Formula & Symmetry & System & Theory & Result & expt. \\
\hline
SrPd2AsP & I4mm & As_P^{×}, 25-atom supercell & DFT-PBEsol & density of states within about 0.4 eV of the Fermi level 0.410 states/eV per atom & - \\
cubic gallium phosphide & - & (110) face, thickness t = 9.6 Å & GLLB-SC & calculated smallest direct gap 2.508 eV & bulk GaP (zincblende, F-43m): smallest direct gap 2.78 eV (300 K) \\